{"compound": "tetragonal MgAl2ZrO6", "space_group": "P4/mmm, No. 123", "method": "DFT (PBEsol)", "remark": "doubtful", "average electron effective mass [m₀]": 0.66}
{"compound": "rhombohedral Re3O4", "space_group": "R-3m, No. 166", "method": "DFT (PBEsol)", "lattice parameter a [Å]": 5.171, "unit-cell parameter c [Å]": 18.73, "mass per unit volume [g/cm³]": 14.30, "nearest-neighbor distance averaged over all atoms [Å]": 2.051, "minimum first-shell distance around O [Å]": 1.982, "longest O–X distance (X = first-shell neighbor) [Å]": 2.161}
{"compound": "trigonal TiGeSi2O8", "space_group": "P3m1, No. 156", "system": "at a pressure of 5 GPa", "method": "PBEsol+U", "average electron effective mass [m₀]": 1.04}
{"compound": "Zr2GeSiO8", "space_group": "Cmm2", "system": "on the lattice of Zr2TiSiO8", "method": "PBE0", "calculated minimum direct band gap [eV]": 4.846}